Simulation summary

unsupported (001) nanosheet comprising 6 cationic layers of m-HfO2 (P21/c), 2×1 cell, bare, doped with 2 Sm for Hf and 1 O vacancy per 53 Å² cell, dopants in the middle layers; LDA on r²SCAN+rVV10 geometries (remark: not checked against measurements; the doped film is only metastable); solution energy (taking up bixbyite Sm2O3 and giving off monoclinic HfO2) 0.817 eV per Sm; magnitude of the change on doping in the vacuum-level step 0.51 eV